First-principles data

We ran r²SCAN-D4/SMD//B3LYP-D4 on the aqueous cleavage of the Si-O bond of Si(OSiH3)2F-OSiH3 (a cluster model of SiO2) by water (3 further explicit waters, in pure water, associative path) (remark: this method missed its lab check) and found that its Gibbs energy of activation at 25 °C taken as the largest increase from the reactants or any preceding minimum is 52.1 kJ/mol and its decadic logarithm of the Eyring–Polanyi rate per bond in s⁻¹ at 25 °C in neat water is 3.7.

We ran ωB97M-V/C-PCM//B3LYP-D4 on the cleavage of the Ge–Cl bond in Ge(OH)3-Cl by aqueous HF (extra explicit waters: 3, etchant: 1 M, mechanism: associative) (remark: this method missed its lab check) and found that its Gibbs energy of activation at 25 °C taken as the largest increase from the reactants or any preceding minimum is 35.6 kJ/mol and its log10(k_Eyring/s⁻¹) per bond at 25 °C with 1 mol/L etchant is 6.5.

When Ge–O bond cleavage in GeCl2(OH)-OGeH3 (a cluster model of GeO2) by HF2⁻ in aqueous solution (3 additional explicit H₂O, etchant at 1 mol L⁻¹, alternative pathway (associative) rather than the lowest found) is calculated with ωB97M-V/C-PCM//B3LYP-D4 (remark: this method missed its lab check), the Gibbs energy of activation at 25 °C taken as the largest increase from the reactants or any preceding minimum is 29.7 kJ/mol.

We ran DLPNO-CCSD(T)/CBS//B3LYP-D4 plus ωB97M-V/SMD solvation on the aqueous cleavage of the Si-N bond of Si(OH)3-NH2 (a cluster model of silicon nitride) by F⁻ (4 further explicit waters, etchant at 1 mol/L, associative path) (remark: this method missed its lab check; ωB97M-V's Si-N barriers are far below those from measured etch rates) and found that its Gibbs energy of activation at 25 °C taken as the largest increase from the reactants or any preceding minimum is 44.0 kJ/mol and its log10(k_Eyring/s⁻¹) per bond at 25 °C with 1 mol/L etchant is 5.1.

We ran ωB97M-V/C-PCM//B3LYP-D4 on Si–O bond cleavage in Si(OH)3-OSiF3 (a cluster model of SiO2) by HF2⁻ in aqueous solution (extra explicit waters: 3, etchant: 1 M, mechanism: associative) (remark: this method missed its lab check) and found that its Gibbs energy of activation at 25 °C taken as the largest increase from the reactants or any preceding minimum is 30.5 kJ/mol and its log10(k_Eyring/s⁻¹) per bond at 25 °C with 1 mol/L etchant is 7.5.

We ran ωB97M-V/C-PCM//B3LYP-D4 on HF-induced Si–C bond scission in SiF3–CH3 (low-k OSG cluster model) in water (extra explicit waters: 3, etchant: 1 M, mechanism: associative) (remark: this method missed its lab check) and found that its Gibbs energy of activation at 25 °C taken as the largest increase from the reactants or any preceding minimum is 149.0 kJ/mol and its log10(k_Eyring/s⁻¹) per bond at 25 °C with 1 mol/L etchant is -13.3.

When the aqueous cleavage of the Si-O bond of Si-OH at a corner of the cube Si8O12, whose other corners bear H (a cluster model of SiO2) by HF with H3O⁺ (associative reaction path, 1 M etchant as a preformed complex, 3 added explicit waters) is calculated with LC-ωPBE-D3(BJ)/SMD//B3LYP-D4 (remark: this method missed its lab check), the Gibbs energy of activation at 25 °C taken as the largest increase from the reactants or any preceding minimum is 71.5 kJ/mol and the log10 k (Eyring, per bond, k in s⁻¹, 25 °C, 1 M preassociated etchant) is 0.3.

We ran ωB97M-V/C-PCM//B3LYP-D4 on the wet-etch step in which HF in water breaks the Zr-O bond of the ZrO2 cluster model Zr(OH)2F-OZr(OH)3 (3 further explicit waters, etchant at 1 mol/L, a second alternative to the lowest path found, a path on which the metal first binds the new group) (remark: this method missed its lab check; the metal has fewer neighbors than in many solids, so may react far more easily than its film; the metal may hold too few waters; ωB97M-V's barriers on metals are below measured ones; forms with a further bridge, which can be much lower, were left out) and found that its Gibbs energy of activation at 25 °C taken as the largest increase from the reactants or any preceding minimum is 60.3 kJ/mol.

When the aqueous cleavage of the Si-N bond of Si(NH2)3-NHBH2 (a cluster model of SiBN) by OH⁻ (3 further explicit waters, etchant at 1 mol/L, associative path) is calculated with r²SCAN-D4/SMD//B3LYP-D4 (remark: this method missed its lab check; ωB97M-V's Si-N barriers are far below those from measured etch rates), the Gibbs energy of activation at 25 °C taken as the largest increase from the reactants or any preceding minimum is 63.2 kJ/mol and the log10(k_Eyring/s⁻¹) per bond at 25 °C with 1 mol/L etchant is 1.7.

When Si-H oxidation of SiH3-H by HO2⁻(aq) (1 M etchant, +3 explicit H2O, multi-step oxidation) is calculated with r²SCAN-D4/SMD//B3LYP-D4 (remark: this method missed its lab check), the Gibbs energy of activation at 25 °C taken as the largest increase from the reactants or any preceding minimum is 36.9 kJ/mol and the log10(k_Eyring/s⁻¹) per bond at 25 °C with 1 mol/L etchant is 6.3.

When the aqueous oxidation of the Si-Si bond of SiH2(OH)-SiH(SiH3)2 (a cluster model of silicon) by peracetic acid (3 further explicit waters, etchant at 1 mol/L, multistep oxidation) is calculated with ωB97M-V/C-PCM//B3LYP-D4 (remark: this method missed its lab check), the Gibbs energy of activation at 25 °C taken as the largest increase from the reactants or any preceding minimum is 89.3 kJ/mol and the log10(k_Eyring/s⁻¹) per bond at 25 °C with 1 mol/L etchant is -2.9.

We ran PBE0-D3(BJ)/SMD//B3LYP-D4 on Si–C bond hydrolysis of the low-k SiCOH model cluster Si(OH)F2-CH3 in liquid water (3 additional explicit water molecules, pure water, associative mechanism) (remark: this method missed its lab check) and found that its Gibbs energy of activation at 25 °C taken as the largest increase from the reactants or any preceding minimum is 159.9 kJ/mol and its decadic logarithm of the Eyring–Polanyi rate per bond in s⁻¹ at 25 °C in neat water is -15.2.

When the P-O bond-breaking step in PSG wet etching by aqueous HF (cluster model PO(OH)2-OPO(OH)2) (extra explicit waters: 3, etchant: 1 M, mechanism: associative) is calculated with PBE0-D3(BJ)/SMD//B3LYP-D4 (remark: this method missed its lab check), the Gibbs energy of activation at 25 °C taken as the largest increase from the reactants or any preceding minimum is 89.0 kJ/mol and the log10(k_Eyring/s⁻¹) per bond at 25 °C with 1 mol/L etchant is -2.8.

When hydrolysis of the Si–O bond in the SiO2 cluster model Si(OH)2F-OSiH3 by H2O in aqueous solution (pure water, 3 explicit water molecules added, associative alternative to the lowest pathway identified) is calculated with PBE0-D3(BJ)/SMD//B3LYP-D4 (remark: this method missed its lab check), the Gibbs energy of activation at 25 °C taken as the largest increase from the reactants or any preceding minimum is 63.3 kJ/mol.

We ran PBE0-D3(BJ)/SMD//B3LYP-D4 on the aqueous cleavage of the Si-H bond of SiH(GeH3)2-H (a cluster model of SiGe) by F⁻ (3 further explicit waters, etchant at 1 mol/L, associative path) (remark: this method missed its lab check) and found that its Gibbs energy of activation at 25 °C taken as the largest increase from the reactants or any preceding minimum is 114.5 kJ/mol and its log10(k_Eyring/s⁻¹) per bond at 25 °C with 1 mol/L etchant is -7.3.

We ran LC-ωPBE-D3(BJ)/SMD//B3LYP-D4 on the aqueous cleavage of the Si-Cl bond of Si(OH)3-Cl by water (helped by HF) (3 further explicit waters, etchant at 1 mol/L, an alternative to the lowest path found, associative path) (remark: this method missed its lab check) and found that its Gibbs energy of activation at 25 °C taken as the largest increase from the reactants or any preceding minimum is 55.3 kJ/mol.